copper (Cu) [Fm-3m], Mo_Cu + B_i defect complex, 108-site supercell, 2.01 Å apart, sharing 4 host neighbours, B beside 5 Cu
functional: PBEsol on rescaled r²SCAN geometries
remark: not checked against measurements; the lone B has another site of nearly the same energy
pair binding energy (positive when binding is favorable): 0.604 eV